Mg2Cd2STe3 (Pmm2), Ga substituting for Cd (next to 4 Te), 1 in 8 by r²SCAN+D3(BJ) (remark: doubtful: it includes the strain energy of another functional's geometry) → substitution energy E_sub 1.16 eV
SiO₂ (P6₃22), substitutional Ge impurity at the Si site, 1/12 substitution by PBEsol+D3 (remark: doubtful: it includes the strain energy of another functional's geometry) → substitution energy E_sub 3.67 eV